Calculated properties

## InP (F-43m) with Ge on 3.7% of the P sites (7.3×10²⁰ cm⁻³), periodic array of neutral dopants, at the undoped r2SCAN+rVV10 lattice, no spin-orbit coupling
DFT (r2SCAN) results
remark: the same calculation in HSE06 missed its lab check
theoretical change in Eg with doping (host-like valence edge to host-like conduction edge): -0.169 eV

## SiGe (space group F-43m) doped with Sb to 1.5×10²¹ cm⁻³ (6.25% substitution of Si), atomically ordered alloy, neutral dopants on a regular lattice, r2SCAN cell of the dopant-free crystal, SOC off
TASK on r²SCAN geometries results
remark: the same calculation in HSE06 missed its lab check
theoretical change in Eg with doping (host-like valence edge to host-like conduction edge): -0.057 eV

## Si3Ge (space group P-4m2) in which Ga replaces 2.08% of the Ge atoms (2.5×10²⁰ cm⁻³), atomically ordered alloy, neutral dopants on a regular lattice, r2SCAN cell of the dopant-free crystal, SOC off
LAK on r²SCAN geometries results
remark: the same calculation in HSE06 missed its lab check
theoretical change in Eg with doping (host-like valence edge to host-like conduction edge): -0.039 eV

## hexagonal ZnO (P63mc) with S substituting for 2.78% of the O atoms (1.2×10²¹ cm⁻³), neutral dopants on a regular lattice, r2SCAN cell of the dopant-free crystal, SOC off
TASK on r²SCAN geometries results
remark: the same calculation in HSE06 missed its lab check
theoretical change in Eg with doping (host-like valence edge to host-like conduction edge): 0.002 eV

## SiGe (F-43m) at a substitutional Bi doping level of 2.2×10²⁰ cm⁻³ (Ge-site dopant fraction x = 0.926%), atomically ordered alloy, neutral dopants on a regular lattice, r2SCAN cell of the dopant-free crystal, SOC off
LAK on r²SCAN geometries results
remark: the same calculation in HSE06 missed its lab check
theoretical change in Eg with doping (host-like valence edge to host-like conduction edge): -0.024 eV

## 3C-SiC:As (F-43m, [As] = 1.5×10²¹ cm⁻³, 3.12% of C sites), neutral dopants on a regular lattice, r2SCAN cell of the dopant-free crystal, SOC off
LAK on r²SCAN geometries results
remark: the same calculation in HSE06 missed its lab check
theoretical change in Eg with doping (host-like valence edge to host-like conduction edge): -0.216 eV

## R3m-structured InGaZnO4 with 7.7×10²⁰ Ca atoms per cubic centimeter in place of 6.25% of its Zn atoms, gallium and zinc occupying different crystal layers, neutral dopant superlattice, r2SCAN cell parameters of the undoped host, SOC excluded
TASK on r²SCAN geometries results
remark: the same calculation in HSE06 missed its lab check
theoretical change in Eg with doping (host-like valence edge to host-like conduction edge): 0.084 eV

## titanium-doped R3m InGaZnO4 with a dopant concentration of 3.1×10²¹ cm⁻³ (25% of the indium sites), gallium and zinc occupying different crystal layers, neutral dopant superlattice, r2SCAN cell parameters of the undoped host, SOC excluded
DFT (r2SCAN) results
remark: the same calculation in HSE06 missed its lab check; dopant states pin the Fermi level, so the carrier count is an estimate
theoretical change in Eg with doping (host-like valence edge to host-like conduction edge): 0.215 eV